Simulation summary

| crystal | symmetry | functional | volume per atom [A^3/atom] |
|---|---|---|---|
| NiCr2TiSe6 | R3, no. 146 | DFT (PBEsol) | 18.4 |